Simulation summary

compound	symmetry	functional	remark	result
TaMo2O6	P42/mnm	HSE06	-	largest atomic moment 1.56 μB; magnetisation 0.00 T; lead of parallel spins over the best other order -56 meV per magnetic atom
YMnAl	Imma, no. 74	r2SCAN	-	largest atomic moment 3.82 μB; magnetisation 0.00 T; size of the spin polarisation at Fermi level 0.00 %; lead of parallel spins over the best other order -59 meV per magnetic atom
Sr4BiOsV6O22	P1, no. 1	r2SCAN	the magnetic order is undecided	largest atomic moment 0.51 μB; magnetisation 0.02 T; lead of parallel spins over the best other order 0.0 meV per magnetic atom
FeAl8Si7O28	P1, no. 1	r2SCAN	the magnetic order is undecided	largest atomic moment 2.93 μB; magnetisation 0.10 T; lead of parallel spins over the best other order 0.0 meV per magnetic atom